Computed values

Within PET-MAD-S 1.6 (machine-learned potential), CsK₃Se₂ (P4̄m2, #115) (remark: without LO-TO splitting) is found to have a top zone-centre optical mode of 138 cm⁻¹.
Within HSE, MnCo₂Pb₃ (Cmmm, #65) (on the lattice of MnCo2Sn3) (remark: doubtful: it relaxed to a cell whose proportions differ from the given one's by over 8%; without LO-TO splitting) is found to have a top zone-centre optical mode of 257 cm⁻¹.
Within r²SCAN, IrPtCuAl (Pmmm, #47) (remark: without LO-TO splitting) is found to have a top zone-centre optical mode of 298 cm⁻¹.
Within r²SCAN, chalcopyrite LiInTe₂ (I4̄2d, #122) (+2.4% biaxial strain in the (110) plane, other dimensions held) (remark: without LO-TO splitting) is found to have a top zone-centre optical mode of 287 cm⁻¹.